{"compound": "monoclinic barium chromium oxide Ba₂CrO₄", "space_group": "P2₁/c", "method": "r2SCAN+U", "bulk-to-shear modulus ratio": 2.25, "longitudinal wave speed cL [km s⁻¹]": 4.40, "speed of sound (transverse waves) [km s⁻¹]": 2.32, "Debye sound velocity vD [km s⁻¹]": 2.60, "ΘD [K]": 300, "minimum lattice thermal conductivity [W m⁻¹ K⁻¹]": 0.76}
{"compound": "monoclinic FeICl₅", "space_group": "C2/c", "method": "r2SCAN+U+rVV10", "density of states effective mass for electrons [m_e]": 1.8, "conduction band effective density of states Nc at 300 K [cm⁻³]": 6e+19, "separation between the lowest conduction band and the next one of the same spin [eV]": 0.27, "energy distance to the bottom of the conduction band of opposite spin [eV]": 0.62, "mh [m_e]": 2.1, "density of states effective mass of holes [m_e]": 1.3}